{"compound": "Cu3Ni3Ru", "space_group": "No. 107", "method": "MACE-MPA-0 (machine-learned potential)", "Hill shear modulus [GPa]": 67.76, "E_VRH [GPa]": 180.6, "elastic tensor component C11 [GPa]": 281.7, "elastic tensor component C12 [GPa]": 108.4, "elastic tensor component C13 [GPa]": 152.7, "elastic tensor component C33 [GPa]": 223.9}
{"compound": "PdHfSc2", "space_group": "No. 123", "method": "MACE-MPA-0 (machine-learned potential)", "Hill shear modulus [GPa]": 34.62, "E_VRH [GPa]": 91.91, "elastic tensor component C11 [GPa]": 150.5, "elastic tensor component C12 [GPa]": 53.11, "elastic tensor component C13 [GPa]": 74.31, "elastic tensor component C33 [GPa]": 101.7}